DFT results

HSE06@PBE run on BiSbTe3, freestanding sheet, biaxially strained in plane by +0.8% finished: electron affinity (EA) = 4.16 eV